- CuAu-ordered InAgS2: optPBE-vdW (remark: doubtful: it includes the strain energy of another functional's geometry) energy relative to the Pmn21 ordering -59.91 meV atom⁻¹
- PbCo2Fe (Fm-3m), using the FeCo2Ga cell parameters: PBEsol+DMFT long-time d-shell moment in the paramagnet (maximum over sites) 2.429 μ_B, largest instantaneous d-electron local moment 2.638 μ_B
- PdCd2Ba (Cmcm): DFT-HSE06 (remark: doubtful: it includes the strain energy of another functional's geometry) formation energy -0.55 eV atom⁻¹
- NaKFrSb (P-3m1): DFT-r2SCAN bulk modulus B 11 GPa
- Co2ZrY (P4/mmm): MACE-MPA-0 (machine-learned potential) mean atomic volume 17.6 Å³/atom
- CdNa2SiSe4 (I-42m): WC mean atomic volume 27.8 Å³/atom
- Zn2Au3AgMg2Sr2 (C2): DFT-r2SCAN lattice parameter a 6.030 Å, unit cell dimension b 12.31 Å, lattice parameter c 6.044 Å, density ρ 7.813 g/cm³, average nearest-neighbor distance 2.761 Å, lattice angle β of the conventional cell 93.92 deg
- CsHgInF6 (P312): DFT-PBEsol effective mass of electrons 0.73 m_e
- TiFeN (P4/nmm), spins up-up-down-down: sX-LDA computed bandgap 0.00 eV
- Ag2SnSbSe4 (P2/m): DFT-r2SCAN computed bandgap 0.00 eV
- Sn2NiY (Cmcm), using the YNiGe2 cell parameters: DFT-r2SCAN computed bandgap 0.00 eV
- Zr5HfC3N3 (Cm), (001)-plane biaxial strain: -1.2%: DFT-r2SCAN DOS within ~0.4 eV of EF 0.272 states/eV per atom, E(ε) − E(0) 5.629 meV atom⁻¹, mean in-plane normal stress in the tension-positive convention -6.053 GPa
- Ru4VTi3 (P4/mmm): DFT-PBEsol DOS within ~0.2 eV of EF 0.580 states/eV per atom
- InCeOSe2 (P4/nmm): MACE-MPA-0 (machine-learned potential) Voigt–Reuss–Hill shear modulus 30.29 GPa, polycrystalline Young's modulus (Hill) 78.06 GPa, Poisson's ratio νH in the Hill approximation 0.288, longitudinal sound velocity vl (polycrystalline) 3.998 km/s, transverse sound velocity vt of the polycrystalline aggregate 2.181 km/s, Debye temperature from elastic wave velocities 257.0 K
- Ir2ScHf (Fm-3m): CHGNet 0.3.0 (machine-learned potential) (remark: doubtful: the cell is unstable against strain in DFT) longitudinal sound velocity vl (polycrystalline) 3.599 km/s, transverse sound velocity vt of the polycrystalline aggregate 1.015 km/s, Debye temperature from elastic wave velocities 133.0 K
- Ni6Pd2Sn3Sb (Pmm2), +1% uniaxial strain along [001]: optB88-vdW DOS within ~0.4 eV of EF 0.662 states/eV per atom
- Nb3Ag (Pm-3n): PET-OMat-S (machine-learned potential) longitudinal sound velocity vl (polycrystalline) 4.678 km/s, transverse sound velocity vt of the polycrystalline aggregate 1.871 km/s, Debye temperature from elastic wave velocities 240.1 K
- AlSe2 (P1), using the GaSe2 cell parameters: DFT-r2SCAN Voigt–Reuss–Hill shear modulus 15.66 GPa, polycrystalline Young's modulus (Hill) 37.89 GPa, Poisson's ratio νH in the Hill approximation 0.210, longitudinal sound velocity vl (polycrystalline) 3.292 km/s, transverse sound velocity vt of the polycrystalline aggregate 1.994 km/s
- ordered Hf0.75Zr0.25O2 (Amm2), (001)-plane biaxial strain: +1%: HISS computed lowest direct band-gap energy E_dir 6.960 eV
- V2Ba3O8 (R-3m), +2% biaxial strain in (0001), no Poisson relaxation: DFT (LDA) computed bandgap 3.71 eV; vs experiment: unstrained V2Ba3O8 (rhombohedral, R-3m): optical gap = 4.0 eV (fundamental absorption boundary, optical absorption)
- LiCoC4O4 (P-43m), at 4 GPa: DD-RSH-CAM computed lowest direct band-gap energy E_dir 7.487 eV
- C6H11NO2 (Pna21), at 8 GPa: HSE06+D3 computed bandgap 6.31 eV
- GaCoInF6 (C2): rMS-RPBEl maximum atom-resolved spin moment 2.755 μ_B
- NbAlPb2O6 (Fm-3m): DFT-r2SCAN computed bandgap 2.94 eV
- rutile VO2 (P42/mnm): MS2 magnetization M 0.33 μB/atom
- InAl2Co5 (Cmmm): PET-OMat-S (machine-learned potential) formation energy -0.16 eV atom⁻¹
- Ag3Zn2F7 (I4/mmm): PET-MAD-S 1.6 (machine-learned potential) (remark: without LO-TO splitting) ω_max(Γ) 479 cm^-1
- Al2NbV3N2 (P3m1): DFT-PBEsol mean atomic volume 12.0 Å³/atom
- ZrHf2Se4Te2 (P-3m1), (0001)-plane biaxial strain: +0.5%: r²SCAN+D3(BJ) εzz (z normal to the (0001) plane) -0.279 %
- TlSe-type In0.5Ga0.5Te, +3% uniaxial strain parallel to [100]: TM E(ε) − E(0) 2.069 meV atom⁻¹, uniaxial stress (tension positive) 0.845 GPa
- SnMnO4 (P21/c): optB88-vdW magnetization M 0.00 μB/atom
- AlPb4Ca5 (P4/mmm), at 2 GPa: BEEF-vdW computed bandgap 0.00 eV